Simulation summary

formula	symmetry	system	method	remark	highest zone-center phonon frequency [cm-1]
NiPdZn₂	Pmmm, orthorhombic	shear strain of +2.4% between the [100] and [001] directions	PET-OMat-S (machine-learned potential)	without LO-TO splitting	222
SbPbBiO6	P312	-	MACE-MPA-0 (machine-learned potential)	without LO-TO splitting	588
AlCu₂Mo	F4̄3m, cubic	-	EAM (force field)	without LO-TO splitting	252
InS	-	sheet, +1.5% biaxial strain in its plane	PET-OMat-S (machine-learned potential)	without LO-TO splitting	266
Si₂TaZr	R3̄m, rhombohedral	biaxially strained by +2% in the (0001) plane	MACE-MPA-0 (machine-learned potential)	without LO-TO splitting	333
CoNiTe₂	P3̄m1, trigonal	+1% axial strain in the [0001] direction	DFT (PBEsol)	without LO-TO splitting	195
HgCd2ZnO4	P3m1	-	MACE-MPA-0 (machine-learned potential)	without LO-TO splitting	497
AuBr₆Cs₂In	Fm3̄m, cubic	at the lattice parameters of Cs₂AgInBr₆	DFT (PBE)	without LO-TO splitting	137
AsBiCl₁₂Li₂	P1̄, triclinic	-	DFT (PBE)	without LO-TO splitting	307
L12 Al₃Sc	-	biaxially strained by -1.5% in the (001) plane	DFT (PBE)	without LO-TO splitting	345
CHf₄N₄Ti	R3m, rhombohedral	-	SevenNet-l3i5 (machine-learned potential)	without LO-TO splitting	565
NbNiSi	F4̄3m, cubic	-	DFT (PBEsol)	without LO-TO splitting	307